DFT results

At the r²SCAN level, Hf2Pb3C3Sn2 [R3m] (at 2 GPa) shows a density of states within about 0.2 eV of the Fermi level of 0.466 states/eV per atom. According to WC, RuTiCN [P63mc] (at 2 GPa) has a density of states within about 0.2 eV of the Fermi level of 0.441 states/eV per atom.